Simulation summary

r2SCAN run on PtRu3 [Pm-3m] finished: bulk modulus = 323 GPa
r2SCAN run on AlCu3Ti [P21/m] finished: bulk modulus = 137 GPa
r2SCAN run on Zr3Zn2O8 [P63mc] finished: bulk modulus = 139 GPa
r2SCAN run on Ni8MnY3 [R3m] finished: bulk modulus = 134 GPa
r2SCAN+rVV10 run on BiIn3Se2 [I4/mmm] finished: bulk modulus = 54 GPa
r2SCAN run on Cu2SrGeSe4 [Ama2] finished: bulk modulus = 47 GPa
r2SCAN run on SnCdAg2SeS3 [Cm] finished: bulk modulus = 55 GPa
r2SCAN run on milotaite (PdSbSe) finished: bulk modulus = 91 GPa
r2SCAN run on Mo7Cr8FeF48 [R-3] finished: bulk modulus = 31 GPa
r2SCAN run on Cr3V3Ge2 [R32], NSP calculation finished: bulk modulus = 226 GPa
r2SCAN run on B2 CdDy finished: bulk modulus = 63 GPa
r2SCAN+D4 run on Pt3Se4 [R-3m] finished: bulk modulus = 64 GPa
r2SCAN run on Ni2ErB [P6222] finished: bulk modulus = 152 GPa
r2SCAN+rVV10 run on CuPt2Ti [P4/mmm] finished: bulk modulus = 226 GPa
r2SCAN+rVV10 run on Hf6CoBi2 [P-62m] finished: bulk modulus = 126 GPa
r2SCAN+rVV10 run on Y3GaO6 [Cmc21] finished: bulk modulus = 154 GPa
r2SCAN+rVV10 run on Ga3Ba2Ge [Pmm2] finished: bulk modulus = 47 GPa
r2SCAN+U run on Fe5Na3O9 [C2/c] finished: bulk modulus = 95 GPa
r2SCAN+U run on MgMnO5P [Cc] finished: bulk modulus = 118 GPa
r2SCAN+rVV10 run on Ta2Ni3Se8 [Pbam] finished: bulk modulus = 37 GPa
r2SCAN run on Ga3Ti12Ge [Pmmm] finished: bulk modulus = 119 GPa
r2SCAN run on Zr6MnZn5 [Immm] finished: bulk modulus = 120 GPa
r2SCAN+D4 run on Nb3Te4S2 [C2/m] finished: bulk modulus = 33 GPa
r2SCAN run on CaPd4Au8 [I4/mmm] finished: bulk modulus = 127 GPa
r2SCAN run on NbNaO2 [P63/mmc] finished: bulk modulus = 163 GPa
r2SCAN run on gold (Au) finished: bulk modulus = 154 GPa; vs measured: bulk modulus 166 GPa (298 K)
r2SCAN+D4 run on Nd4C2O [R-3m] finished: bulk modulus = 64 GPa
r2SCAN run on OsNb15B16 [Cmm2] finished: bulk modulus = 275 GPa
r2SCAN run on Al3Pd7 [C2/m] finished: bulk modulus = 175 GPa
r2SCAN run on GaPr3O6 [Cmc21] finished: bulk modulus = 133 GPa
PBEsol run on Zr5ScN6 [C2/m] finished: bulk modulus = 261 GPa
r2SCAN run on Co2Y3Ge4 [C2/m] finished: bulk modulus = 97 GPa